When a nanosheet of InVCGe (R3m) (3 layers) is calculated with rev-vdW-DF2, the cleavage energy is 0.50 J/m2. When the (110) facet of zinc carbodiimide (ZnCN2) (I-42d) (9.3 Å film) is calculated with EV93, the conduction band minimum below the vacuum level is 2.15 eV. When the (100) facet of Mg2PtPd3 (Cmmm) (6.0 Å film) is calculated with r2SCAN meta-GGA, the vacuum work function is 4.53 eV. When ordered W1.5Mo1.5Pt (P-4m2) is calculated with r2SCAN meta-GGA, the D(E) averaged from about 0.4 eV below to about 0.4 eV above E_F is 0.765 states/eV per atom. When a neutral Sn-site vacancy (site 4 of 7) in ordered Sn0.4375Ge0.5625 (Cm) (48-atom cell, Sn-rich) is calculated with MACE-MPA-0 (machine-learned potential), the formation energy is 1.31 eV. When Mg4SnGeO8 (F-43m) is calculated with rigid-ion Morse (force field), the polycrystalline shear modulus in the Voigt-Reuss-Hill approximation is 62.02 GPa, the isotropic Young's modulus in the Voigt–Reuss–Hill (VRH) scheme is 163.8 GPa, the ω_max(Γ) of the simulation cell is 868.0 cm^-1, the excess enthalpy over a mechanical mixture of Fd-3m Mg2GeO4 and Fd-3m Mg2SnO4 is 10.49 meV/atom, the Voigt-Reuss-Hill Poisson ratio ν_VRH is 0.321 and the polycrystalline P-wave velocity is 7.242 km/s. We ran r2SCAN+D3(BJ)-ATM+SOC on a neutral Ba-site vacancy (next to 3 Pd) in Ba8Pd3Cu (R-3m) (24-atom cell) and found that its D(E) averaged from about 0.4 eV below to about 0.4 eV above E_F is 0.710 states/eV per atom. We ran r2SCAN meta-GGA on an Ir-for-In substitution in pyrochlore indium pyrosilicate (1 in 8) and found that its cell length a is 9.424 angstrom, its ⟨d⟩ from the doped site to its 2 NNs is 2.001 angstrom and its relative change in mean atomic volume is -0.312 %. When ZnCd4S5 (I-4) is calculated with Stillinger-Weber (force field), the elastic stiffness constant C44 is 41.93 GPa, the ω_max(Γ) of the simulation cell is 422.8 cm^-1, the Voigt-Reuss-Hill Poisson ratio ν_VRH is 0.249, the polycrystalline P-wave velocity is 4.908 km/s, the polycrystalline shear wave velocity is 2.836 km/s and the Θ_D (elastic) is 325.9 K. When a Ni-for-Pt substitution in IrPtGe (F-43m) (1 in 8) is calculated with vdW-DF-cx, the D(E) averaged from about 0.4 eV below to about 0.4 eV above E_F is 0.358 states/eV per atom. We ran PET-MAD-S 1.6 (machine-learned potential) on the (001) facet of aluminum orthovanadate (AlVO4) (C2/m) (6.0 Å film) and found that its surface formation energy is 0.54 J/m2. When the (001) facet of ThCrS3 (Pnma) (8.8 Å film) is calculated with DFT (PBEsol) (remark: not the ground state), the magnetic moment per atom is 0.64 Bohr magnetons per atom.